DFT results

Task: estimate the r2SCAN result for Sc$_{4}$AsSe$_{3}$ (space group Cmmm).
Answer: volume per atom 21 A^3/atom

Task: estimate the rMS-RPBEl result for a Zr dopant on a Mo site (Zr$_\text{Mo}$) (12-fold site) in Mo$_{3}$B$_{2}$ (space group P4/mbm) (1-in-18 replacement).
Answer: electronic DOS in a window of about ±0.4 eV centered on the Fermi energy 0.515 states/eV per atom

Task: estimate the SevenNet-l3i5+D3(BJ) (machine-learned potential) result for a (11-20)-oriented LuScO$_{3}$ surface (space group P6$_{3}$/mmc) (7.0 Å thick film).
Answer: surface energy γ 1.5 J m⁻²

Task: estimate the LAK result for an As dopant on an O site (As$_\text{O}$) (site 3 of 4) in Bi$_{2}$Al$_{4}$O$_{9}$ (space group Pbam) (1-in-18 replacement).
Answer: total magnetization of the cell 1 μ_B and maximum spin magnetic moment on a single atom 0.383 μ_B

Q: What does BLYP give for a (11-20)-oriented RuNi$_{2}$Cu surface (space group R3m) (3.8 Å thick film)?
A: The electron work function is 3.9 eV.

Q: What does LDA give for neutral S on the Se site (S$_\text{Se}$) (site 2 of 2) in Cd$_{2}$SSe (space group Cm) (32 atoms/cell)?
A: The theoretical largest E$_{g}$ near the Fermi energy is 0.520 eV and the theoretical E$_{LUMO}$ − E$_{HOMO}$ is 0.520 eV.

Q: What does PET-OMat-S (machine-learned potential) give for the (010) surface of FeCo3Pd3 (space group Imm2) (8.9 Å film)?
A: The surface energy γ is 1.9 J m⁻².

Q: What does vdW-DF3-opt1 give for a (1 1 0)-oriented Ta$_{5}$Rh$_{4}$Pt surface (space group P4/mmm) (8.0 Å thick film)?
A: The theoretical VBM–CBM gap is 0.0 eV.

Q: What does SCAN+rVV10 give for a (1 0 0)-oriented TiCoPtGa surface (space group I-4m2) (3.9 Å thick film)?
A: The electron work function is 4.5 eV.

Task: estimate the HSEsol result for DyWB$_{4}$ (space group Pbam).
Answer: maximum spin magnetic moment on a single atom 5.009 μ_B

Q: What does r2SCAN give for Y$_{3}$PtAl$_{3}$Ge$_{2}$ (space group P-62m)?
A: The E$_{f}$ is -1.0 eV per atom.

Task: estimate the PBEsol result for Ta$_{2}$VO$_{6}$ (space group Cm).
Answer: maximum spin magnetic moment on a single atom 2.098 μ_B

Q: What does LDA give for a neutral Pb vacancy (site 4 of 5) in Pb5CdS3Se3 (space group Pmm2) (24-atom cell, from the pure elements) (remark: doubtful: it includes the strain energy of another functional's geometry)?
A: The energy of formation is 2.5 eV.

Task: estimate the PBEsol result for a C dopant on a N site (C$_\text{N}$) (next to 2 Ti and 2 Zr) in ZrTi$_{2}$N$_{4}$ (space group Cmcm) (1-in-24 replacement).
Answer: electronic DOS in a window of about ±0.4 eV centered on the Fermi energy 0.166 states/eV per atom

Q: What does HSE12s give for Co substituting for Ir in CaIrP (space group P213) (1 in 8)?
A: The electronic DOS in a window of about ±0.4 eV centered on the Fermi energy is 0.190 states/eV per atom.

Q: What does HSE06@PBE give for the (100) face of SSeTeZn₃ (space group Imm2) (4.0 Å thick)?
A: The theoretical lowest direct bandgap is 2.820 eV.

Q: What does LDA give for a Si dopant on an As site (Si$_\text{As}$) in Sc$_{4}$AsTe$_{3}$ (space group Cmmm) (1-in-4 replacement) (remark: doubtful: it includes the strain energy of another functional's geometry)?
A: The substitution energy E$_{sub}$ is 1.3 eV.

Q: What does PBEsol give for a (1 0 0)-oriented Mg$_{2}$HfGa$_{5}$ surface (space group I4/mmm) (8.0 Å thick film)?
A: The electron work function is 4.1 eV.

Task: estimate the PBEsol result for Sc$_{6}$SiS$_{5}$ (space group C2/m).
Answer: Θ$_{D}$ (elastic) 526.1 K

Task: estimate the r2SCAN+rVV10 result for TiNb2Ge2 (space group P4/mbm) (remark: doubtful: it includes the strain energy of another functional's geometry).
Answer: E$_{f}$ -0.6 eV per atom

Q: What does OFR2 give for a Pb dopant on a Si site (Pb$_\text{Si}$) in tetragonal YSi$_{2}$ (1-in-20 replacement)?
A: The electronic DOS in a window of about ±0.4 eV centered on the Fermi energy is 0.407 states/eV per atom.

Q: What does HISS give for Pb$_{2}$CdS$_{3}$ (space group Imm2)?
A: The theoretical largest E$_{g}$ near the Fermi energy is 1.546 eV and the theoretical E$_{LUMO}$ − E$_{HOMO}$ is 1.546 eV.

Task: estimate the PBEsol result for a Sc dopant on an Y site (Sc$_\text{Y}$) in YPdZn (space group P31m) (1-in-9 replacement).
Answer: substitution energy E$_{sub}$ 0.2 eV

Task: estimate the HSEsol result for a (1 0 0)-oriented MnNi$_{4}$Ge surface (space group C2/m) (11.2 Å thick film) (remark: doubtful).
Answer: electron work function 4.0 eV